clean TiN (100) facet, reaction Ru(cymene)(chd) → Ru(chd)* + cymene* (Ru(cymene)(chd) = (1,3-cyclohexadiene)(p-cymene)ruthenium) at a full inhibitor layer of butanethiol (bound by BuSH → C4H9S* + ½ H2; 5.6 per nm²), less one molecule per cell,, 1.78 nm² cell, gas at 10 Pa by transition-state theory on rev-vdW-DF2//r²SCAN+rVV10 (remark: not checked against measurements; a surface atom is drawn up, over an unknown barrier; from a constrained structure, not a true saddle; its electronic state is in doubt; the reference layer relaxed to a lower form; with estimated vibrations) → log10(k/s⁻¹) from the adsorbed state at 250 °C -55.5
a-HfO$_2$ with an OH site density of 6.7 sites/nm², reaction O-[C3H9Si]* + ZrCl4 → O-ZrCl3* + [C3H9Si]Cl at a full inhibitor layer of (dimethylamino)trimethylsilane (bound by SiMe3(NMe2) + H* → SiC3H9* + C2H7N; 2.5 per nm²), less one molecule per cell,, 1.19 nm² cell, gas at 10 Pa by transition-state theory on optB88-vdW//r²SCAN+rVV10 (remark: not checked against measurements; one patch of a glass that a learned potential made; with estimated vibrations) → log10(k/s⁻¹) from the adsorbed state at 250 °C -7.9